diamond cubic Si [Fd-3m], Al on Si's site next to In on Si's site, charge -1, spin 1/2, about C3v symmetry, nucleus: Si with 3 Si at 2.33 to 2.34 Å and 1 In at 2.52 Å, 4.17 Å from the atom with the most spin, mean of 3 alike by DD-PBE0 on HSE06 geometries => Voronoi spin population of the atom 0.033 electrons